Calculated properties

FeP2 (#71) / PBEsol / density: 5.271 g cm⁻³ / avg. NN distance r_NN: 2.274 Å / lattice parameter a: 3.626 Å / cell length b: 3.926 Å / unit-cell parameter c: 5.213 Å / P-site bond length averaged over the 3 nearest neighbours: 2.289 Å; vs measured: FeP2 (Pnnm): density = 5.07 g/cm³ (X-ray)
Hf3NbPdIn (Pm) / PBEsol / volume per atom: 19.2 Å^3/atom
LaAlSb2S6 (R3m) / rVV10 / harmonic mean of the directional hole effective masses: 0.988 m_0
NiAgCu2 (#10) / revTPSS (remark: doubtful: it includes the strain energy of another functional's geometry) / ΔH_f: 0.15 eV per atom
AlInGa2As3Sb (Amm2), +4.5% biaxial strain in the (001) plane / PET-MAD-S 1.6 (machine-learned potential) / volume per atom: 26.8 Å^3/atom
Ta5W (#123) / HSE06 (remark: without LO-TO splitting) / top zone-centre optical mode: 175 1/cm
BaSr3H4N4 (#44) / rev-vdW-DF2 / ΔH_f: -0.76 eV per atom
Mo2Ge (P-31m) / HSE06 / volume per atom: 18.3 Å^3/atom